Computed values

According to HSE06, Sn₂In₂SrBaH₂ in Pm (1 + 1 superlattice) has a mean distance from Sr to its 3 nearest neighbours of 2.701 Å and a mean distance from Ba to its 3 nearest neighbours of 2.804 Å.